Simulation summary

At the r²SCAN level, Sc3Ag2 in I4/mmm, No. 139 shows a volume per atom of 21 Å³ per atom. At the r²SCAN level, Ag2Ga2Bi in I4/mmm, No. 139 shows a volume per atom of 21 Å³ per atom. At the r²SCAN level, Ni4IrPd in P4/mmm, No. 123 shows a volume per atom of 12 Å³ per atom. According to r²SCAN, BaSn2F10 in C2/c, No. 15 has a volume per atom of 14 Å³ per atom.